DFT results

Ca2SrAs2 [P-3m1, trigonal]
functional: rMGGAC
remark: doubtful: the run may have ended in a false, metastable or unconverged electronic or spin state
m_e*: 0.69 m₀